When Cu2Be2GeO5 (R-3m) is calculated with r2SCAN meta-GGA (remark: the magnetic order is undecided), the maximum on-site magnetic moment is 0.22 Bohr magnetons, the Js is 0.06 T, the magnitude of the spin polarization at the Fermi level is 76 % and the energy change from FM to the most stable non-FM ordering is 0.0 meV per magnetic atom.
We ran r2SCAN meta-GGA on Mn2PtAl (I4/mmm) and found that its maximum on-site magnetic moment is 3.73 Bohr magnetons, its Js is 0.00 T, its magnitude of the spin polarization at the Fermi level is 0.00 % and its energy change from FM to the most stable non-FM ordering is -88 meV per magnetic atom.
We ran r2SCAN+U on BaNi2SiO6 (P-6m2) and found that its formation energy is -2.1 eV/atom.
We ran r2SCAN meta-GGA on Cr6Ga3CN2 (Cmcm) and found that its incompressibility is 144 GPa.
We ran r2SCAN+rVV10 on Pb2TiO5 (Immm) and found that its formation energy is -1.7 eV/atom.
When the (11-22) surface of BaGe2 (P-3m1) is calculated with r2SCAN meta-GGA, the work function φ is 3.0 eV.
We ran DFT (PBEsol) on A15 Nb3Al (Pm-3n) and found that its magnetization M is 0.0 μB per atom.
When Na4RuO4 (I4/m) is calculated with r2SCAN meta-GGA, the magnetization M is 0.4 μB per atom.
When RaAu2S2 (I41/amd) is calculated with r2SCAN meta-GGA, the V/N is 29 A^3/atom.
We ran r2SCAN+rVV10 on ordered Cs0.5Na0.5Au (R-3m) and found that its formation energy is -0.2 eV/atom.
When Li5NbO4 (Pnma) is calculated with r2SCAN meta-GGA, the magnetization M is 0.0 μB per atom.
When CuCo3O4 (C2/m) is calculated with r2SCAN+U, the crystal density is 5.45 g/cc and the signed distance to the hull of all other phases (positive above) is 108 meV per atom.